Calculated properties

bare, unpassivated (110) GaAs, Si atom (in Cl5Si2; bonded to 2 Cl and Si, and to As of the surface) of reacted Si2Cl6 (split into Cl5Si2 (on As) and Cl (on Ga)), surface concentration Γ = 0.74 nm⁻²
functional: r2SCAN+rVV10
remark: other products may be lower
shortest Si–Cl bond length: 2.04 Å
longest Si–Cl bond: 2.07 Å
d(Si–Si): 2.37 Å
interatomic distance of the Si-As bond (adsorbate to substrate): 2.32 Å
vertical distance above the highest heavy atom of the adsorbate-free surface: 1.7 Å